Simulation summary

Our DFT code (HSE06) predicts that hexagonal BN with the boron atoms at (0,-1), (1,-1) and (1,1) and the nitrogen atoms at (0,-2), (0,0) and (1,0) replaced by carbon has a ZPL energy of 1.895 eV, a Huang-Rhys factor S of 2.71, a Δμ of 13.0 D and an excitation energy of the triplet state of 1.46 eV.

VASP (PBE, k-mesh) predicts that OV⁰ in 3C-SiC with cap Sn at (+0.1, +0.1, +2)% strain has a ZPL energy of 1.052 eV, a Huang-Rhys factor S of 1.24 and a radiative lifetime of 70.5 ns.

Our DFT code (PBE) predicts that the 3C-SiC NV⁻ colour centre with C+C+C in side positions and strain components of (−2, −2, +1)% has a ZPL energy of 1.103 eV.

ΔSCF r2SCAN gives NV⁻ in diamond with cap Ge at (+2, +2, +2)% strain a ZPL energy of 1.521 eV.